crystal  symmetry  case  method  remark  result
bare Mo(110) as against amorphous SiO2 with 4.1 × 10¹⁴ OH/cm²  -  initial uptake of bis(tert-butylimido)bis(dimethylamido)molybdenum after the inhibitor acetic acid (100 Pa; a layer with a one-molecule gap in each cell wherever it stays), precursor gas at 10 Pa  transition-state theory on r2SCAN+rVV10 (no better than guessing on published processes)  this method missed its lab check on sticking probabilities; first steps on ideal surfaces, not a film's selectivity; one patch of a glass that a learned potential made; the slab has a lower form; this approach missed its lab check on selectivity; uptake on SiO2 is rough  decadic logarithm of the uptake rate ratio r(Mo(110))/r(SiO2) at 150 °C -13.4
hexagonal ruthenium (Ru)  P63/mmc, #194  randomly located boron interstitial defects (B_i), mean over directions with stationary atoms, 3.1 defects for every 100 sites of the host lattice  PBEsol + Kubo-Greenwood  not checked against measurements  residual resistivity ρ_0 8.0 μΩ·cm; concentration-normalised residual resistivity of the defects 2.6 μΩ cm per % of sites
substitutional defect Zr_Mo in an unsupported 2H-MoTe2 sheet one monolayer thick  -  -  HSE06  the spin is unsure; such sites, shapes and spins missed their lab check  μ_spin, net, at charge +1 3 μB; μ_spin, net, at charge 0 2 μB
2H-molybdenum disulfide  P63/mmc, #194  hydrogen at an interstitial site, 2H polytype, at the measured lattice, charge +1, C3v symmetry, local vibrational mode: the 2nd highest of 2, a bend or wag of H across its bond to S, 2-fold degenerate  r2SCAN  -  fractional contribution of the defect's hydrogen atom to the kinetic energy of the mode 0.69; mode kinetic energy fraction on S at 1.36 Å from the defect's H 0.26
amorphous InGaZnO_x (In/Ga/Zn molar ratio 1/1/2)  -  O atom (bonded to 1 In and 3 Zn; 3.92 Å from the defect) at interstitial H (charge -1; as a hydroxyl; nearest metals Zn at 2.4 Å, Zn at 2.5 Å, Zn at 2.6 Å, In at 2.8 Å and Zn at 3.1 Å)  r2SCAN  not checked against measurements; a learned potential made the glass; it may ionize in a larger cell; metals trap two of the electrons, and in HSE06 such forms are almost never as stable as charge +1; without the cell's charged background, about 0.2 eV higher per unit of positive charge; with the core hole its sign may differ  O 1s XPS binding energy shift (initial-state approximation) referenced to the mean of all O sites in the defect-free film 0.04 eV; initial-state contribution to the O 1s binding energy shift, referenced to the same atom with no defect present -0.06 eV
hydrogen interstitial defect in amorphous In-Ga-Zn oxide of metal composition In:Ga:Zn = 2:1:1  -  171-atom supercell, sample 3, E_F at the CBM, referenced to ½H2  r2SCAN  a learned potential made the glass; not checked against measurements; the trap may ionise in a larger cell  E_form at the most stable site (OH beside 2 trapped e⁻, q = -1) 0.71 eV
Hf(NMe2)4 adsorbed on fluorinated wurtzite ZnO(10-10), with 11.9 F per nm²  -  molecularly adsorbed at 0.50 per nm²  RPBE-D3//r2SCAN+rVV10  not checked against measurements; the surface is metastable, as it has a lower form; a bond of the surface opens  binding energy to the surface (negative if bound) -2.42 eV
V_O near the a-SiO2/a-InGaZnO4 interface, model 2  -  2-coordinated site (all Si) in amorphous SiO2, 4.4 Å away from interface 1  r2SCAN  one site in one model; a metastable level in HSE06; the same calculation in HSE06 missed its lab check  Fermi level above the amorphous InGaZnO4 VBM at which charge states +1 and 0 have equal formation energy 0.66 eV
La_Hf at the 180° domain wall on (010) in polar orthorhombic Hf0.5Zr0.5O2 (space group Pca2_1)  -  with the tetragonal pattern reversed and the polar layers in register, which is locally Pbca, cations ordered in planes that alternate along c, at +1% biaxial strain across the polar axis, charge -1, defect at (0, 0, 0) of the non-polar parent's cell, one defect per 53 Å² of wall  PBEsol on r2SCAN+rVV10 geometries  not checked against measurements; uncorrected for its images' field, which can attract the wall  energy of attraction between the defect and the domain wall (negative if they repel) 0.080 eV; abs(ΔE) between the two domains 0.000 eV
corundum (alumina)  -  complex formed by hafnium on the aluminum site and hydrogen at an interstitial site, q = 0, point group C3  r2SCAN  -  bond length r(H–Hf) in the defect centre 1.725 Å; net integrated spin magnetization 0 μB
AlCl3 adsorbed on Pt(111)-(2×2)-O with 0.25 ML O in fcc hollows  -  molecularly adsorbed at 0.94 per nm²  rev-vdW-DF2  not checked against measurements; counts from the monomer, though the vapour can be largely dimers  binding energy to the surface (negative if bound) -1.77 eV
4H-SiC  P63mc  B on C's site, 4H polytype, charge 0, spin 1/2, on the quasi-cubic site of C, about C1 symmetry, nucleus: Si with 3 C at 1.87 to 1.90 Å and 1 B at 1.99 Å, 1.99 Å from the atom with the most spin  PBEsol on HSE06 geometries  the isotropic part lacks core polarization  ²⁹Si isotropic hyperfine coupling constant -24.0 MHz; ²⁹Si dipolar hyperfine coupling T (A∥ = a_iso + 2T) -13.8 MHz
gaseous GeCl4  -  name: germanium tetrachloride  r2SCAN-D4//ωB97X-D3(BJ)  not checked against measurements  adiabatic ionization potential 11.08 eV; electron affinity at the fixed neutral geometry 0.81 eV; adiabatic electron affinity 2.07 eV; vertical detachment energy (VDE) of the anion 3.56 eV
non-crystalline HfO2 with 6.7 surface OH groups per square nanometer  -  H2 adsorbed on a full inhibitor layer of (dimethylamino)trimethylsilane (bound by SiMe3(NMe2) + H* → SiC3H9* + C2H7N; 2.5 per nm²), supercell area of 1.19 nm²  rev-vdW-DF2//r2SCAN+rVV10  r2SCAN+rVV10 missed its lab check on layers' densities and losses; one patch of a glass that a learned potential made  adsorption energy for molecular (undissociated) adsorption, negative if favorable -0.13 eV
gas-phase EI fragmentation FeBr(CO)4 + e⁻ → [Fe(CO)4]⁺ + Br + 2e⁻  -  -  r2SCAN-D4//ωB97X-D3(BJ)  not checked against measurements; a ground state's spin is unsure  thermodynamic energy threshold E_thr at 0 K 10.40 eV
cubic titanium nitride (TiN)  Fm-3m, #225  substitutional V on the Ti site at the coherent (111) twin boundary with the mirror plane on the cation layer  r2SCAN  not checked against measurements  segregation energy at the site closest to the fault plane (negative = bound) 0.111 eV; segregation energy at the lowest-energy site near the fault (negative = bound) 0.027 eV; change in fault energy per 1% of sites, estimated for a dilute random solid solution 2.5 mJ/m²
oxygen vacancy with incorporated fluorine near the interface between amorphous Al2O3 and the amorphous In3GaZn2O8 beneath it  -  5.2 angstroms inside the Al2O3 (amorphous) from interface 1  HSE06  one site in one model; shallow levels aren't counted  stable charge state q for any E_F in the a-In3GaZn2O8 gap 1 e
F_O defect in a-Ga-Zn-O (Ga/Zn = 1/5)  -  E_F at the conduction band edge, referenced to half the total energies of F2 and O2  HSE06  a learned potential made the glass; not checked against measurements  standard deviation of the formation energy over sites, charge state +1 0.31 eV
(001)-oriented polar orthorhombic ZrO2 (space group Pca2_1) between short-circuited (111)-oriented palladium electrodes  -  MFM stack with abrupt interfaces, single-domain FE of 8 cation layers, FCC palladium strained to the FE lattice, P counted from nonpolar cubic fluorite  TASK on r2SCAN+rVV10 geometries  the same calculation in r2SCAN+rVV10 missed its lab check; the electrode is strained by up to 5.9%; includes any change in the interface's bonding  n-type Schottky barrier for P away from the electrode relative to P toward it -0.36 eV
vapor-phase elimination of atomic Cl from SnHCl3 to give SnHCl2  -  -  r2SCAN-D4//ωB97X-D3(BJ)  not checked against measurements  BDE(0 K) 3.66 eV
SiClI adsorbate on a Si/Ti-terminated (131) slab of C54-type TiSi2 (bulk axes a < b < c)  -  -  rev-vdW-DF2  -  q_ads (Bader) -0.76 e; work function change upon adsorption at one adsorbate per 1.11 nm² 0.31 eV; highest-frequency harmonic mode of the adsorbate 328 cm-1
rutile MgF2  P42/mnm  O on F's site, in the growth that favours it most, with chemical potentials relative to the elements of -1.1 eV for O and -3.34 eV for F  r2SCAN with HSE06 band edges  not checked against measurements  ΔE_f(q = +1) with the Fermi energy at the VBM 0.32 eV; ΔE_f(q = 0) with the Fermi energy at the VBM 1.72 eV; ΔE_f(q = -1) with the Fermi energy at the VBM 6.88 eV; formation energy with the Fermi level at midgap 1.72 eV
quartz (silica)  P3221, #154  selenium on the oxygen site, M_tot = 1 μ_B at q = -1, M_tot = 0 μ_B at q = -2, metastable state at q = -1  DD-r2SCAN  one charge is never the lowest (negative U); such values missed their lab check  vertical PL energy, conduction band electron captured by the defect at q = -1 2.37 eV; optical ionization energy (vertical) for electron detrapping from charge -2 4.52 eV; vertical emission energy for radiative capture of a hole by the defect in charge state -2 6.06 eV; vertical hole photoionization energy of the defect in charge state -1 8.21 eV
dimerized Si(100) (2×1) with a monolayer of Cl, one on each dimer atom  -  Al atom (in CH3AlCl; bonded to C and Cl, and to Cl of the surface) of reacted AlMe2Cl (split into CH3AlCl2 (with Cl from the slab, with no bond to the surface) and CH3 (on Si)), at a coverage of 0.85/nm²  r2SCAN+rVV10  other products may be lower  length of the Al–C bond 1.93 Å; length of the Al–Cl bond 2.09 Å; Al–Cl(surf) bond length 2.10 Å; perpendicular height above the outermost heavy atom of the adsorbate-free substrate 2.7 Å
freestanding anatase-phase (I41/amd) TiO2 nanosheet with (001) faces and 6 cation layers  -  2×2 slab, coverage of 3 HCl per 57 Å² on each face  r2SCAN on r2SCAN+rVV10 geometries  not checked against measurements; sensitive to the arrangement of H  absolute vacuum-level difference between the two surfaces 0.04 eV
the aqueous cleavage of the W-O bond of WO2(OH)-OWO2OH (a cluster model of WO3) by OH⁻  -  3 further explicit waters, etchant at 1 mol/L, hydrolysis  DLPNO-CCSD(T)/CBS//B3LYP-D4 plus ωB97M-V/SMD solvation  this method missed its lab check; the metal has fewer neighbors than in many solids, so may react far more easily than its film; the metal may hold too few waters; ωB97M-V's barriers on metals are below measured ones; forms with a further bridge, which can be much lower, were left out  effective activation Gibbs energy at 25 °C (maximum rise above the lowest preceding minimum, reactants included) 60.1 kJ/mol; log₁₀(k_TST/s⁻¹) per bond (25 °C, [etchant] = 1 M) 2.3
gas-phase dissociative ionization e⁻ + BH3(py) → BH3 + pyridine⁺ + 2 e⁻  -  py: pyridine  B2GP-PLYP-D3(BJ)//ωB97X-D3(BJ)  not checked against measurements  thermodynamic energy threshold E_thr at 0 K 10.44 eV
MeCpH adsorbed on Rh(111)  -  MeCpH: 1-methylcyclopentadiene  optB88-vdW//rev-vdW-DF2  the same calculation in rev-vdW-DF2 missed its lab check  ΔE_ads (negative for stable adsorption) -2.29 eV; formation energy referenced to gas-phase CH4 and H2 4.16 eV
a Ga vacancy near the interface of Al2O3 on GaN(0001)  -  3.4 Å into the GaN from interface 1, the Ga face, (0001), of GaN against Al2O3, at a site bonded to 4 N  TASK  one site in one model; a metastable level in HSE06; the same calculation in HSE06 missed its lab check  (0/-1) charge transition level above the VBM of GaN 1.00 eV; (-1/-2) charge transition level above the VBM of GaN 1.31 eV
oxidation of the Ge–Si bond in the SiGe cluster model Ge(SiH3)F2-SiH3 by H2O2 in aqueous solution  -  extra explicit H2O: 3, etchant: 1 mol/L, reaction type: multistep oxidation  PBE0-D3(BJ)/SMD//B3LYP-D4  this method missed its lab check  ΔG(separated reactants → reactant complex) at 25 °C 26.1 kJ/mol; Gibbs energy of the first transition state relative to the separated reactants (Si-O forms, Ge-Si breaks and H transfer, 25 °C) 52.6 kJ/mol; free energy of the bond-cleaved intermediate (no replacement group bound) with respect to the isolated reactants at 25 °C 39.6 kJ/mol; Gibbs energy of the second transition state relative to the separated reactants (Ge-O forms, O-O breaks and H transfer, 25 °C) 72.1 kJ/mol
Cu in fcc Al (at the Σ7 (321)[-111] STGB)  -  substitutional at Al site, 0.84 solute atoms/nm²  PBEsol + Landauer transport  the same calculation in r2SCAN missed its lab check on pure metals' clean boundaries; may not be converged  segregation-induced change in GB specific resistance 0.008 fΩ m²; specific resistance 0.333 fΩ m²; mean electron reflection probability 33.0 %; G/A (Landauer) 0.9903 ×10¹⁵ S/m²
crystalline Si3Ge (P-4m2) with 7.5×10²⁰ cm⁻³ of Sb impurities at 2.08% Si-site occupancy  -  ordered alloy, periodic array of neutral dopants, site beside 2 Si and 2 Ge, at the undoped r2SCAN lattice, site symmetry mm2, no spin-orbit coupling  TASK on r2SCAN geometries  not checked against measurements; another form is close in energy, and other methods may prefer it  root-mean-square matrix element for electron scattering by dopants, multiplied by the cell volume, at wavevector transfer 0.57 Å⁻¹ and 0.21 eV from the band edge 13 eV Å³